Compound  Space group  Case  Method  me* [m_e]
WSSe  #164  nanosheet, 2 layers  WC  0.58